Computed values

At the r2SCAN+rVV10 level, the reaction Si-O + H2 → Si-H + H-O of one molecule with one Si-O bond in normal-density amorphous SiO$_2$ generated by bond switching (at one 1.61 Å bond picked as typical, with the attacked Si bonded to 4 O, and the leaving O to 2 Si at an angle of 146° to the bond, with the molecule beside it, before it reacts) (remark: the glass is a bond-switching model) shows a Si···O separation of the attacked centre and the leaving atom of 1.60 Å, a distance between the attacked Si and the attacking H of the molecule of 3.40 Å, a H(attacking)–H(transferred) distance of 0.74 Å and an O···H distance (leaving atom to transferred atom) of 2.31 Å.
According to r2SCAN+rVV10, the reaction Si-O + CH3OH → Si-OCH3 + H-O of one molecule with one Si-O bond in OSG (SiCOH) with a Si-CH$_2$-Si to Si-O-Si ratio of 1:3 (Si$_{32}$C$_{16}$O$_{48}$H$_{32}$ cell) (at one 1.62 Å bond picked as typical, with the attacked Si bonded to 3 O and 1 C, and the leaving O to 2 Si at an angle of 133° to the bond, in the product) (remark: the glass is a bond-switching model) has a Si···O separation of the attacked centre and the leaving atom of 2.96 Å, a r(Si_attacked–O_molecule) of 1.64 Å, a r(O_mol···H_transferred) of 3.29 Å and an O···H distance (leaving atom to transferred atom) of 0.97 Å.